{"compound": "HF adsorbed on fluorinated hexagonal La2O3(0001), with 15.0 F per nm²", "system": "associative (non-dissociative) adsorption at 0.83 nm⁻²", "method": "r2SCAN+rVV10", "remark": "one of several forms of this termination; the surface is metastable, as it has a lower form", "shortest bond from adsorbate F to surface La [Å]": 2.60, "shortest hydrogen bond (F-H···F, from the adsorbate's H to the acceptor) [Å]": 1.46, "largest change in F-H bond length on adsorption [Å]": 0.050}